First-principles data

Calculations on Y2HfAs3 (No. 164) with PET-OMAD-S (machine-learned potential) yield a ΔE_f of -1.41 eV/atom.

With DFT (PBEsol), we obtain for Al2LaZn3 (No. 191) (remark: without LO-TO splitting) an ω_max(Γ) of 319 1/cm.

Calculations on Zn3HgW2O8 (P1) with MACE-MPA-0+D3(BJ) (machine-learned potential) (remark: doubtful: the cell and its end members may not have kept one structure) yield an energy relative to the composition-weighted average of Zn2WO4 and Hg2WO4 in their C2/c forms of -33.80 meV atom⁻¹.

Calculations on TiRu2NiAl2 (No. 65) (with the lattice vectors of TiRu2RhAl2) with WC yield a density of electronic states g(E) within roughly 0.2 eV on either side of the Fermi level of 0.265 states/eV per atom.

With DFT (PBEsol), we obtain for TaWB (Cmcm) a longitudinal sound velocity v_l (polycrystalline) of 5.875 km/s, a speed of sound (shear waves, polycrystal) of 3.421 km/s and a θ_D from the mean sound velocity of 484.8 K.

With r2SCAN meta-GGA, we obtain for V3N2 (No. 167) a volumetric mass density of 6.182 g cm⁻³, a ⟨d_NN⟩ of 1.963 Å, a length of lattice vector a of 4.858 Å, a unit cell dimension c of 14.26 Å and an average distance from the V site to its 4 nearest neighbors of 2.002 Å.

Calculations on BeCa3O4 (I-42m) with r2SCAN+D3(BJ) yield a ΔE_f of -2.89 eV/atom.

Calculations on NaLiMgCl4 (No. 10) with SevenNet-l3i5 (machine-learned potential) yield a bulk modulus B_0 of 22 GPa.

With HSE12s+SOC, we obtain for SrAuCuSi2 (No. 119) a density of electronic states g(E) within roughly 0.2 eV on either side of the Fermi level of 0.268 states/eV per atom.

With GAM, we obtain for CuSbS (No. 31) a ΔE_f of 0.09 eV/atom.

Calculations on RbNaCdSnCl6 (No. 146) with r2SCAN+rVV10 yield a ΔE_f of -1.65 eV/atom.

With DFT (PBEsol), we obtain for ordered Ge0.375Si0.625C (No. 156) a ΔE_f of -0.02 eV/atom.

With DFT (PBEsol), we obtain for CsRb2LiF4 (No. 44) (remark: without LO-TO splitting) an ω_max(Γ) of 371 1/cm.

Calculations on Mg3Pb3Se5Te (P3m1) with vdW-DF3-opt1 yield a mean atomic volume of 32.3 Å^3/atom.

With PET-MAD-S 1.6 (machine-learned potential), we obtain for Cd5SSe3Te (No. 160) a Voigt–Reuss–Hill shear modulus of 15.57 GPa, a Hill-averaged Young's modulus of 42.07 GPa, an elastic stiffness coefficient c11 of 71.65 GPa, an elastic stiffness coefficient c12 of 35.73 GPa, an elastic stiffness coefficient c13 of 32.63 GPa and an elastic stiffness coefficient c33 of 77.40 GPa.

Calculations on Ru7Al (No. 187) with HSEsol+SOC yield a computed energy band gap of 0.00 eV.